Compound, Theory, Minimum Os distance at the step's foot [Å], Bader charge at the step's foot [e], Absolute value of the Hirshfeld magnetic moment at the step's foot [μ_B]
lone Ta adatom at a square-microfaceted A step on Os(0001), r2SCAN+rVV10, 2.52, 1.15, 0.00